Computed values

## an isolated pair of neutral H and Cu atoms, lowest electronic state found, relative to the separate atoms
scalar-relativistic MP2 results
remark: not checked against measurements
interaction energy ΔE_int at 0.05 Å: 5743.0 eV
interaction energy ΔE_int at 0.07 Å: 3617.0 eV
interaction energy ΔE_int at 0.1 Å: 2130.8 eV
interaction energy ΔE_int at 0.125 Å: 1497.0 eV
interaction energy ΔE_int at 0.15 Å: 1102.5 eV
interaction energy ΔE_int at 0.2 Å: 645.6 eV

## the aqueous half-reaction [Mn(OH)4(H2O)2]⁻ + H⁺ + e⁻ ⇌ [Mn(OH)3(H2O)2]⁻ + H2O
PBE0-D3(BJ)/SMD//B3LYP-D4 with 12 explicit outer waters results
remark: the method's mean absolute error on like measurements is 0.19 V
E⁰ vs. standard hydrogen electrode: 0.54 V